Computed values

Experimentally, unstrained VYO4 (I41/amd) has a band gap of 3.5 eV (host of activated phosphor). Calculations on scheelite-type VYO4 in #88 (-4.5% uniaxial strain along [001], other dimensions held) with HSE06 yield a theoretical E_g (direct) of 4.490 eV, a strain energy of 18.98 meV atom⁻¹ and a tension-positive uniaxial stress of -11.71 GPa.

Calculations on triclinic C5H4N2O3Se2 in #2 with r2SCAN+D4 yield a formation energy from the elements of -0.36 eV/atom.

Calculations on hexagonal InAu5 in #189 with OFR2 yield an average volume per atom of 17.7 Å3/atom.

With optPBE-vdW, we obtain for Mg3Al2O6 in R3m an electron effective mass m* of 0.36 m_0.